ReSeTe (No. 2) / MS-B86bl (remark: doubtful: it includes the strain energy of another functional's geometry) / energy of formation: -0.20 eV/atom
fluorite calcium fluoride(311) surface, 8.2 Å film / DFT-HSE06 / mean distance to the nearest neighbour: 2.215 Å / distance between the film's outermost nuclei: 7.292 Å / shortest distance between two atoms: 2.112 Å
ZnHfO3 (No. 161) / MS2 (remark: doubtful: it includes the strain energy of another functional's geometry) / energy of formation: -2.59 eV/atom
Nb5Co(010) surface (No. 65), 13.3 Å film / DFT-r2SCAN / density of states within about 0.2 eV of the Fermi level: 1.027 states/eV per atom
ordered Ga0.5Al0.5As (No. 156), neutral missing As atom (VAs) (site 5 of 6), 48-atom cell / PBEsol+D3(BJ) (remark: doubtful: the moment doesn't fit the electron count, so bands are partly filled on this k-mesh) / net spin moment of the cell: 0.556 μB / largest spin moment on one atom: 0.035 μB
Nb2RhS6 (No. 12), two-dimensional structure, 2 layers / rMS-RPBEl (remark: doubtful) / work function: 5.85 eV
Ti3Ta4NbC4 (No. 156) / mBEEF / density of states within about 0.4 eV of the Fermi level: 0.623 states/eV per atom
V3AgS6(11-20) surface (No. 148), 8.2 Å film / DFT-HSE06 (remark: doubtful) / computed band gap: 0.38 eV
TaGeTe4 (No. 36), two-dimensional structure, 1 layer / rVV10 / work function: 4.62 eV
CrAsTe (Pca21) / DFT-PBEsol / mean electron mass: 0.35 m_e
YNi4Sn6(001) surface (No. 121), 13.9 Å film / HSE12s / computed band gap: 0.00 eV
MgRhCo2C (No. 123), neutral antisite Mg on the Rh sublattice (MgRh), 30-atom cell, from the pure elements / DFT-HSE06 (remark: doubtful: it includes the strain energy of another functional's geometry) / defect formation energy: 1.65 eV
VCo2Ni (No. 166) / DFT-PBEsol / density of states within about 0.4 eV of the Fermi level: 0.855 states/eV per atom / spin polarisation near the Fermi level: -13.18 % / largest spin moment on one atom: 0.361 μB
MnCu4In (P63mc), (10-10) surface, 12.7 Å film / DFT-HSE06 (remark: doubtful: it includes the strain energy of another functional's geometry) / surface energy: 1.31 J/m2
YAsSe(010) surface (No. 62), 7.7 Å film / mTASK / electron affinity: 4.13 eV
wurtzite boron phosphide (No. 186), Sn dopant on a B site (SnB), 1 in 36 / DFT-HSE06 / computed widest gap near the Fermi level: 1.551 eV / computed gap between filled and empty levels: 0.000 eV; vs measured: undoped BP (adamantine, F-43m): band gap 2.0 eV (300 K)
Si7CGe6 (R3), neutral F interstitial, 28-atom cell / r2SCAN0 (remark: doubtful) / computed widest gap near the Fermi level: 1.251 eV / net spin moment of the cell: 0.000 μB / largest spin moment on one atom: 0.000 μB
Ca3InNSb2 (No. 71), neutral missing In atom (VIn), 35-atom cell / DFT-r2SCAN / mean outward shift of the defect site's first shell of neighbours: 0.274 Å / largest shift of a host atom: 0.274 Å
TiSi2 (titanium disilicide) (No. 15), Pd dopant on a Si site (PdSi) (12-fold site), 1 in 20 / DFT-HSE06 (remark: doubtful: it includes the strain energy of another functional's geometry) / substitution energy: 0.00 eV
Sr2CeO4 (distrontium cerate) (No. 55), (100) facet, 12.1 Å film / DFT-r2SCAN / surface energy: 1.19 J/m2
ordered PtS1.5Se0.5, P dopant on a S site (PS) (site 3 of 3) in a sheet, 1 in 18 / DFT-HSE06 / computed widest gap near the Fermi level: 1.600 eV / computed gap between filled and empty levels: 0.000 eV
2H-niobium diselenide (No. 194), Pt dopant on a Nb site (PtNb), 1 in 8 / r2SCAN+D3(BJ) / substitution energy: 2.08 eV
TiAl7 (No. 225), neutral missing Al atom (VAl) (next to 12 Al), 32-atom cell, Al-rich / DFT-HSE06 (remark: doubtful: it includes the strain energy of another functional's geometry) / defect formation energy: -0.13 eV
RuRhGa2 (P4/mmm), neutral Rh vacancy, 32-atom cell, from the pure elements / DFT-r2SCAN / defect formation energy: 1.53 eV
FeRu3Ga2 (No. 38) / PET-OMat-S (machine-learned potential) / energy of mixing from Fe2Ga and Ru2Ga in the Cmcm structure: -7.713 meV/atom
AgTlRhF6 (No. 149), neutral Cu interstitial (Cu_i), 27-atom cell / PBEsol+DMFT / largest lasting moment of a d shell in the paramagnet: 0.978 μB / largest instantaneous moment of a d shell: 0.992 μB
Ti2Co(100) surface (No. 140), 5.8 Å film / DFT-HSE06 / work function: 2.93 eV
Sc2IrAl(110) surface (No. 123), 7.0 Å film / r2SCAN+rVV10 / computed band gap: 0.00 eV
TaMoN (No. 129), As dopant on a N site (AsN), 6.25% As / AM05 / density of states within about 0.4 eV of the Fermi level: 0.289 states/eV per atom
Zn2Cr3O8(100) surface (No. 12), 14.2 Å film / DFT-PBEsol / net moment: 0.46 μB/atom
Ti3W2Zn(110) surface (No. 123), 4.5 Å film / DFT-r2SCAN / surface energy: 2.37 J/m2
Cd3ZnS3Se (No. 38), Mn dopant on a Zn site (MnZn), 1 in 4 / DFT-r2SCAN / lattice constant a: 4.113 Å / lattice constant b: 8.257 Å / lattice constant c: 11.68 Å / mean distance from the doped site to its 4 nearest neighbours: 2.475 Å / change in volume per atom: 0.654 %